First-principles data

Calculations on Co substituting for Ti in anatase titanium dioxide (#141) (charge -1, spin 2, about Cs symmetry, nucleus: Ti with 6 O at 1.92 to 1.99 Å, 3.7 Å from the atom with the most spin) with PBEsol on HSE06 geometries (remark: not checked against measurements) yield a quadrupole coupling eQVzz/h of ⁴⁷Ti of -2.61 MHz.
With r2SCAN on HSE06 geometries, we obtain for the C-Ti pair (C$_\text{Si}$–Ti$_\text{Si}$) in β-silicon nitride (charge -3, spin 1/2, about C1 symmetry, nucleus: Ti with 4 N at 1.91 to 2.07 Å, part of the defect and with the most spin) (remark: not checked against measurements; the sign means little, as η is near 1) a quadrupole coupling eQVzz/h of ⁴⁷Ti of 32.7 MHz.
Calculations on the C-Ti pair (C$_\text{O}$–Ti$_\text{Zr}$) in monoclinic zirconia (#14) (charge +1, spin 1/2, on the O site with 3 Zr at a mean 2.09 Å, about C1 symmetry, nucleus: Ti with 1 C at 1.97 Å and 6 O at 1.98 to 2.28 Å, part of the defect, 1.97 Å from the atom with the most spin) with PBEsol on HSE06 geometries (remark: not checked against measurements; this charge is never the stable one; the sign means little, as η is near 1) yield a quadrupole coupling eQVzz/h of ⁴⁷Ti of 30.8 MHz.
Calculations on Tc substituting for Ti in antiferrodistortive strontium titanate (charge +1, spin 1, about C1 symmetry, nucleus: Ti with 6 O at 1.89 to 2.01 Å, 3.91 Å from the atom with the most spin) with r2SCAN on HSE06 geometries (remark: not checked against measurements; some of the distortion may be the host's own) yield a quadrupole coupling eQVzz/h of ⁴⁷Ti of -4.08 MHz.